Simulation summary

Q: What does DFT (r2SCAN) give for Nd2Zn6Ge3 (P-62m)?
A: The intraband plasma frequency is 1.80 eV, the √⟨v_F²⟩ is 4.25 ×10⁵ m/s, the product of resistivity and mean free path is 70.8 ×10⁻¹⁶ Ω m², the smallest intraband plasma frequency is 1.64 eV, the plasma frequency along the direction where it is highest is 2.07 eV and the ρ × λ (best axis) is 56.7 ×10⁻¹⁶ Ω m².

Task: estimate the DFT (r2SCAN) result for orthorhombic La3Ru2Ge7 (Cmmm).
Answer: intraband plasma frequency 3.07 eV, √⟨v_F²⟩ 4.31 ×10⁵ m/s, product of resistivity and mean free path 24.2 ×10⁻¹⁶ Ω m², smallest intraband plasma frequency 2.10 eV, plasma frequency along the direction where it is highest 3.57 eV and ρ × λ (best axis) 18.9 ×10⁻¹⁶ Ω m²

Task: estimate the DFT (r2SCAN) result for orthorhombic MgIr2B2 (Fddd).
Answer: intraband plasma frequency 2.09 eV, √⟨v_F²⟩ 5.53 ×10⁵ m/s, product of resistivity and mean free path 67.2 ×10⁻¹⁶ Ω m², smallest intraband plasma frequency 1.07 eV, plasma frequency along the direction where it is highest 2.98 eV and ρ × λ (best axis) 34.9 ×10⁻¹⁶ Ω m²

Q: What does DFT (r2SCAN) give for triclinic AgAl7 (P-1)?
A: The intraband plasma frequency is 8.72 eV, the √⟨v_F²⟩ is 11.3 ×10⁵ m/s, the product of resistivity and mean free path is 7.83 ×10⁻¹⁶ Ω m², the smallest intraband plasma frequency is 8.64 eV, the plasma frequency along the direction where it is highest is 8.80 eV and the ρ × λ (best axis) is 7.68 ×10⁻¹⁶ Ω m².

Q: What does DFT (r2SCAN) give for trigonal Cs3AgCd2F9 (P-3m1)?
A: The intraband plasma frequency is 0.86 eV, the √⟨v_F²⟩ is 1.66 ×10⁵ m/s, the product of resistivity and mean free path is 116 ×10⁻¹⁶ Ω m², the smallest intraband plasma frequency is 0.43 eV, the plasma frequency along the direction where it is highest is 1.01 eV and the ρ × λ (best axis) is 85.2 ×10⁻¹⁶ Ω m².

Q: What does DFT (r2SCAN) give for tetragonal ScMgIrPd (P4mm)?
A: The intraband plasma frequency is 3.12 eV, the √⟨v_F²⟩ is 5.34 ×10⁵ m/s, the product of resistivity and mean free path is 29.1 ×10⁻¹⁶ Ω m², the smallest intraband plasma frequency is 2.73 eV, the plasma frequency along the direction where it is highest is 3.30 eV and the ρ × λ (best axis) is 27.6 ×10⁻¹⁶ Ω m².

Task: estimate the DFT (r2SCAN) result for orthorhombic TiTaW4 (Cmmm).
Answer: intraband plasma frequency 5.86 eV, √⟨v_F²⟩ 5.68 ×10⁵ m/s, product of resistivity and mean free path 8.94 ×10⁻¹⁶ Ω m², smallest intraband plasma frequency 4.42 eV, plasma frequency along the direction where it is highest 6.67 eV and ρ × λ (best axis) 7.19 ×10⁻¹⁶ Ω m²

Q: What does DFT (r2SCAN) give for TaRhIrPt (Pmmm)?
A: The intraband plasma frequency is 4.77 eV, the √⟨v_F²⟩ is 4.58 ×10⁵ m/s, the product of resistivity and mean free path is 11.1 ×10⁻¹⁶ Ω m², the smallest intraband plasma frequency is 4.56 eV, the plasma frequency along the direction where it is highest is 4.96 eV and the ρ × λ (best axis) is 10.0 ×10⁻¹⁶ Ω m².

Task: estimate the DFT (r2SCAN) result for hexagonal NdNiIn (P-62m).
Answer: intraband plasma frequency 3.31 eV, √⟨v_F²⟩ 2.89 ×10⁵ m/s, product of resistivity and mean free path 16.0 ×10⁻¹⁶ Ω m², smallest intraband plasma frequency 2.83 eV, plasma frequency along the direction where it is highest 4.10 eV and ρ × λ (best axis) 10.1 ×10⁻¹⁶ Ω m²

Task: estimate the DFT (r2SCAN) result for orthorhombic WMo2MnB4 (Amm2).
Answer: intraband plasma frequency 4.66 eV, √⟨v_F²⟩ 4.76 ×10⁵ m/s, product of resistivity and mean free path 11.4 ×10⁻¹⁶ Ω m², smallest intraband plasma frequency 4.41 eV, plasma frequency along the direction where it is highest 4.80 eV and ρ × λ (best axis) 10.6 ×10⁻¹⁶ Ω m²

Q: What does DFT (r2SCAN) give for monoclinic Sr2Pd2Si (C2/c)?
A: The intraband plasma frequency is 2.67 eV, the √⟨v_F²⟩ is 3.41 ×10⁵ m/s, the product of resistivity and mean free path is 25.9 ×10⁻¹⁶ Ω m², the smallest intraband plasma frequency is 1.71 eV, the plasma frequency along the direction where it is highest is 3.91 eV and the ρ × λ (best axis) is 13.4 ×10⁻¹⁶ Ω m².

Q: What does DFT (r2SCAN) give for UPt (Cmcm)?
A: The intraband plasma frequency is 3.24 eV, the √⟨v_F²⟩ is 2.91 ×10⁵ m/s, the product of resistivity and mean free path is 15.1 ×10⁻¹⁶ Ω m², the smallest intraband plasma frequency is 2.38 eV, the plasma frequency along the direction where it is highest is 3.90 eV and the ρ × λ (best axis) is 10.7 ×10⁻¹⁶ Ω m².

Q: What does DFT (r2SCAN) give for orthorhombic WIr2Al8 (Immm)?
A: The intraband plasma frequency is 2.83 eV, the √⟨v_F²⟩ is 5.56 ×10⁵ m/s, the product of resistivity and mean free path is 37.1 ×10⁻¹⁶ Ω m², the smallest intraband plasma frequency is 1.29 eV, the plasma frequency along the direction where it is highest is 4.38 eV and the ρ × λ (best axis) is 16.5 ×10⁻¹⁶ Ω m².

Q: What does r2SCAN+U+rVV10 give for monoclinic Cu2CoBr5 (Cm)?
A: The intraband plasma frequency is 0.55 eV, the √⟨v_F²⟩ is 0.98 ×10⁵ m/s, the product of resistivity and mean free path is 176 ×10⁻¹⁶ Ω m², the smallest intraband plasma frequency is 0.36 eV, the plasma frequency along the direction where it is highest is 0.68 eV and the ρ × λ (best axis) is 124 ×10⁻¹⁶ Ω m².

Q: What does DFT (r2SCAN) give for tetragonal Y2Ni3CuAs4 (P-4m2)?
A: The intraband plasma frequency is 3.43 eV, the √⟨v_F²⟩ is 4.65 ×10⁵ m/s, the product of resistivity and mean free path is 21.7 ×10⁻¹⁶ Ω m², the smallest intraband plasma frequency is 3.02 eV, the plasma frequency along the direction where it is highest is 3.61 eV and the ρ × λ (best axis) is 19.4 ×10⁻¹⁶ Ω m².

Q: What does DFT (r2SCAN) give for monoclinic Ba3Zn5 (C2/m)?
A: The intraband plasma frequency is 1.96 eV, the √⟨v_F²⟩ is 2.80 ×10⁵ m/s, the product of resistivity and mean free path is 38.6 ×10⁻¹⁶ Ω m², the smallest intraband plasma frequency is 1.47 eV, the plasma frequency along the direction where it is highest is 2.58 eV and the ρ × λ (best axis) is 24.8 ×10⁻¹⁶ Ω m².